low-density a-InGaZnO<sub>4</sub> model with ρ = 5.24 g·cm⁻³, Zn atom (bonded to 4 O; to 5 O without the defect; 2.33 Å from the defect) at an O vacancy holding one H (charge -1; as H on metal; the missing O was bonded to 2 In and 2 Zn; nearest metals Zn at 2.1 Å, In at 2.2 Å, In at 2.3 Å, Zn at 2.3 Å and Ga at 3.4 Å) by LAK on r²SCAN geometries (remark: such values missed their lab check; a learned potential made the glass; it may ionize in a larger cell; metals trap two of the electrons, and in HSE06 such forms are almost never as stable as charge +1) => ⁶⁷Zn quadrupole coupling C_Q (eQV_zz/h) -28.6 MHz
a-In–Ga–Zn–O with cation ratio In:Ga:Zn = 1:3:6, Zn atom (bonded to 4 O at 1.88 to 2.02 Å), defect-free quenched configuration #4 by LAK on r²SCAN geometries (remark: such values missed their lab check; a learned potential made the glass) => ⁶⁷Zn quadrupole coupling C_Q (eQV_zz/h) 14.2 MHz
amorphous InZnO_x (In/Zn = 1/1), Zn atom (bonded to 4 O; 3.53 Å from the defect) at an O vacancy holding two H (charge +2; as one H on metal and a hydroxyl; the missing O was bonded to 2 In and 1 Zn; nearest metals Zn at 1.9 Å, In at 2.0 Å, In at 2.3 Å, In at 3.2 Å and In at 3.4 Å) by HSE06 on r²SCAN geometries (remark: such values missed their lab check; a learned potential made the glass) => ⁶⁷Zn quadrupole coupling C_Q (eQV_zz/h) -31.8 MHz
amorphous InZnO_x (In/Zn = 1/3), Zn atom (bonded to 5 O; 3.90 Å from the defect) at an O vacancy (charge 0; the missing O was bonded to 1 In and 3 Zn; nearest metals Zn at 1.6 Å, Zn at 1.8 Å, In at 1.9 Å, Zn at 3.1 Å and Zn at 3.2 Å) by r2SCAN meta-GGA (remark: such values missed their lab check; a learned potential made the glass; it may ionize in a larger cell) => ⁶⁷Zn quadrupole coupling C_Q (eQV_zz/h) -16.6 MHz, η (EFG) 0.32
a-In–Ga–Zn–O with cation ratio In:Ga:Zn = 5:1:6, Zn atom (bonded to 3 O; to 4 O without the defect; 3.45 Å from the defect) at an O vacancy holding one H (charge +1; as H on metal; the missing O was bonded to 1 In, 1 Ga and 2 Zn; nearest metals Zn at 1.9 Å, In at 2.0 Å, Ga at 2.9 Å, Zn at 3.5 Å and Zn at 3.6 Å) by HSE06 on r²SCAN geometries (remark: such values missed their lab check; a learned potential made the glass; includes a lasting rearrangement of the glass) => ⁶⁷Zn quadrupole coupling C_Q (eQV_zz/h) 52.7 MHz
a-In–Ga–Zn–O with cation ratio In:Ga:Zn = 1:1:2, Zn atom (neighbours O at 2.01, 2.03 and 2.07 Å; H at 1.65 Å; nearest metal Zn at 2.63 Å; 1.65 Å from the defect) at an O vacancy holding one H (charge -1; as H on metal; the missing O was bonded to 1 In and 2 Zn; nearest metals Zn at 1.9 Å, Zn at 2.3 Å, Zn at 2.9 Å, In at 2.9 Å and Zn at 3.3 Å) by r2SCAN meta-GGA (remark: such values missed their lab check; a learned potential made the glass; it may ionize in a larger cell; metals trap two of the electrons, and in HSE06 such forms are almost never as stable as charge +1; includes a lasting rearrangement of the glass) => ⁶⁷Zn quadrupole coupling C_Q (eQV_zz/h) 37.3 MHz, η (EFG) 0.46
a-In–Ga–Zn–O with cation ratio In:Ga:Zn = 3:1:2, Zn atom (bonded to 5 O; 3.65 Å from the defect) at an O vacancy (charge +2; the missing O was bonded to 1 In and 2 Zn; nearest metals Zn at 2.2 Å, In at 2.6 Å, Zn at 2.9 Å, Zn at 3.2 Å and In at 3.2 Å) by r2SCAN meta-GGA (remark: such values missed their lab check; a learned potential made the glass; the sign means little, as η is near 1) => ⁶⁷Zn quadrupole coupling C_Q (eQV_zz/h) -30.1 MHz, η (EFG) 0.91
amorphous Ga-Zn oxide (Ga:Zn = 1:5), Zn atom (bonded to 4 O at 1.91 to 2.02 Å) (the highest in coupling of 3 such), defect-free, quenched sample 1 by HSE06 on r²SCAN geometries (remark: such values missed their lab check; a learned potential made the glass) => ⁶⁷Zn quadrupole coupling C_Q (eQV_zz/h) 24.2 MHz